Relaxed structures from a DFT study of the aqueous oxidation of the Si-P bond of Si(OH)3-PH2 (a cluster model of phosphorus-doped silicon) by H2O2; 3 further explicit waters, multistep oxidation

They can include metastable forms and fragments. Learned potentials proposed many of the starting structures.

The reactants' complex (13 H, 8 O, 1 P and 1 Si atoms, singlet), relaxed in B3LYP-D4 in a continuum of water:
23
pbc="F F F"
O -1.209 1.726 -0.423
Si -1.266 1.056 1.068
O -1.642 -0.566 0.966
O 0.172 1.091 1.845
P -2.892 2.125 2.185
O 2.758 -0.783 0.209
O 2.304 0.583 0.242
O 0.829 0.82 -1.979
O 0.448 -2.195 0.27
O 0.238 -1.764 -2.446
H -0.495 1.436 -1.05
H -2.441 -0.821 0.478
H 0.987 0.864 1.326
H -2.535 1.567 3.442
H -2.142 3.319 2.362
H 1.917 -1.307 0.312
H 1.879 0.712 -0.654
H 1.109 1.301 -2.773
H 0.633 -0.114 -2.263
H 0.43 -3.051 0.723
H -0.332 -1.688 0.601
H 0.325 -2.061 -1.509
H 0.922 -2.251 -2.931

The products' complex (13 H, 8 O, 1 P and 1 Si atoms, singlet), relaxed in B3LYP-D4 in a continuum of water:
23
pbc="F F F"
O 0.123 -0.828 -2.664
Si 0.937 -0.365 -1.33
O 2.522 -0.174 -1.697
O 0.67 -1.484 -0.171
P -2.143 0.079 1.354
O 1.631 -0.851 2.267
O -2.042 0.823 0.037
O 0.5 1.135 -0.811
O 1.609 1.824 1.66
O -2.546 -0.574 -2.288
H -0.87 -0.79 -2.615
H 1.034 -1.304 0.738
H -2.342 -1.304 1.212
H -1 0.202 2.159
H -3.206 0.515 2.163
H 2.537 -1.167 2.407
H 2.474 2.248 1.558
H -0.448 1.182 -0.521
H 1.713 0.128 2.148
H 1.277 1.692 0.743
H 3.044 -0.954 -1.933
H -2.975 -0.006 -2.946
H -2.499 -0.028 -1.468

An intermediate (13 H, 8 O, 1 P and 1 Si atoms, singlet), relaxed in B3LYP-D4 in a continuum of water:
23
pbc="F F F"
O 1.506 -0.239 1.76
Si 1.641 -1.154 0.431
O 2.07 -0.374 -0.92
O 2.686 -2.348 0.808
P -0.387 -2.14 0.042
O -1.533 -1.187 -0.297
O -2.273 0.884 1.308
O 0.156 2.019 1.396
O 0.8 1.882 -1.329
O -1.497 0.707 -2.251
H 1.031 0.64 1.697
H 1.619 0.509 -1.131
H 2.961 -2.988 0.133
H -0.194 -3.113 -0.963
H -0.685 -2.943 1.165
H -2.039 0.111 0.735
H -0.79 1.704 1.412
H 0.218 2.747 2.033
H -2.934 1.382 0.803
H 0.573 2.113 -0.401
H -0.045 1.541 -1.715
H -1.51 -0.038 -1.6
H -1.373 0.287 -3.115

An intermediate (13 H, 8 O, 1 P and 1 Si atoms, singlet), relaxed in B3LYP-D4 in a continuum of water:
23
pbc="F F F"
O 1.111 -0.492 -1.103
Si 0.026 -1.537 -0.67
O -1.555 -1.133 -0.783
O 0.222 -3.031 -1.324
P 0.272 -1.965 1.598
O -0.298 -0.863 2.57
O 2.209 1.211 0.622
O -0.197 1.488 1.794
O 0.224 1.79 -2.202
O -1.801 1.546 -0.44
H 0.588 0.919 -1.874
H -1.782 -0.177 -0.647
H -0.505 -3.671 -1.267
H 1.616 -2.226 1.929
H -0.375 -3.156 1.964
H -0.269 0.157 2.233
H 2.552 1.958 0.109
H -0.832 1.59 1.043
H 0.706 1.526 1.375
H -0.007 1.639 -3.13
H 1.859 0.563 -0.055
H -1.16 1.79 -1.16
H -2.6 2.075 -0.582

An intermediate (13 H, 8 O, 1 P and 1 Si atoms, singlet), relaxed in B3LYP-D4 in a continuum of water:
23
pbc="F F F"
O 1.597 0.41 -0.203
Si 0.951 -1.011 0.499
O 1.786 -1.701 1.784
O 1.783 -1.982 -0.679
P -1.091 -1.683 -0.327
O -0.06 0.038 1.607
O 0.739 0.935 2.448
O -1.75 1.906 0.696
O -0.102 2.032 -1.241
O -1.287 0.461 -2.914
H 2.283 0.216 -0.86
H 0.627 1.43 -0.835
H 1.792 -2.929 -0.482
H -1.953 -1.623 0.795
H -0.863 -3.081 -0.277
H -1.212 1.178 1.114
H 0.408 0.71 3.335
H 1.527 -1.368 2.656
H -1.724 2.646 1.322
H -0.807 2.11 -0.49
H -0.544 1.465 -1.97
H -1.367 -0.324 -2.326
H -0.731 0.166 -3.654

An intermediate (13 H, 8 O, 1 P and 1 Si atoms, singlet), relaxed in B3LYP-D4 in a continuum of water:
23
pbc="F F F"
O -0.759 -0.838 2.304
Si -0.213 0.587 1.642
O 1.109 1.444 2.18
O -1.457 1.521 2.391
P -1.061 1.248 -0.402
O -0.573 -1.533 -2.715
O -0.318 0.967 -1.715
O 1.054 -0.517 0.77
O 0.203 -2.679 -0.392
O 2.329 0.678 -1.221
H -1.538 -0.725 2.869
H 0.896 2.21 2.733
H -1.408 2.484 2.304
H -2.378 0.735 -0.442
H -1.325 2.629 -0.259
H 0.074 -1.647 -3.428
H -0.471 -0.593 -2.414
H 0.702 -1.375 0.354
H 1.655 -0.089 0.089
H -0.583 -3.049 0.039
H -0.111 -2.342 -1.273
H 1.425 0.843 -1.592
H 2.746 0.042 -1.823
